First-principles data

film of FePd(101) on Ag<sub>4</sub>SiO<sub>4</sub>(110) by r²SCAN+rVV10 → shortest distance across 2.05 Å, interface dipole 0.751 eV
film of Zr<sub>5</sub>Al<sub>3</sub>C(10-10) on SnO(001) by r²SCAN+rVV10 → shortest distance across 2.89 Å, interface dipole 0.472 eV
film of hexagonal NbN(10-12) on Cu<sub>2</sub>ZnSiTe<sub>4</sub>(001) by r²SCAN+rVV10 → shortest distance across 2.74 Å, interface dipole -0.573 eV
film of Y<sub>2</sub>C(10-14) on AlInAs<sub>2</sub>(001) [zincblende (100)] by r²SCAN+rVV10 → shortest distance across 2.30 Å, interface dipole -1.32 eV
film of Au(100) on Al<sub>4</sub>CO<sub>4</sub>(010), lattice match 3 by r²SCAN+rVV10 → shortest distance across 2.27 Å, interface dipole -0.591 eV
film of Co<sub>2</sub>Si(100) on HfSe<sub>3</sub>(001), lattice match 2 by r²SCAN+rVV10 → shortest distance across 2.25 Å, interface dipole -0.850 eV
film of hexagonal La(0001) on HfSiO<sub>4</sub>(100), lattice match 2 by r²SCAN+rVV10 → shortest distance across 2.52 Å, interface dipole -0.170 eV
film of Nb<sub>5</sub>B<sub>6</sub>(010) on SrSe(100) by r²SCAN+rVV10 → shortest distance across 2.69 Å, interface dipole 1.60 eV
film of YN(100) on SiO<sub>2</sub>(100) (I-42d), lattice match 2 by r²SCAN+rVV10 → shortest distance across 1.71 Å
Fm-3m Ir(111) on C2/c ZnSiO3(100) by r²SCAN+rVV10 → shortest distance across 2.16 Å
film of PdSb<sub>2</sub>(110) on cubic ZnS(110) by r²SCAN+rVV10 → shortest distance across 2.46 Å, interface dipole -0.315 eV
film of Ta(110) on BiAlO<sub>3</sub>(11-20) by r²SCAN+rVV10 → shortest distance across 2.05 Å
film of Pd(110) on LaOS(110) by r²SCAN+rVV10 → shortest distance across 2.24 Å, interface dipole 1.49 eV
Pm-3m LuPd(100) on I4/mcm BaTe2(112) by r²SCAN+rVV10 → shortest distance across 3.01 Å, interface dipole 0.225 eV
film of TlInS<sub>2</sub>(0001) on Ge(100) by r²SCAN+rVV10 → shortest distance across 2.71 Å, interface dipole -1.04 eV
P63/mmc WB2(0001) on R-3c AlF3(01-12) by r²SCAN+rVV10 → shortest distance across 2.25 Å, interface dipole -0.443 eV